the gas-phase ion-pair formation e⁻ + GaCpCl2 → GaCpCl⁺ + Cl⁻ + e⁻ | ωB97M-V//ωB97X-D3(BJ) (remark: not checked against measurements) | thermochemical onset at 0 K 6.99 eV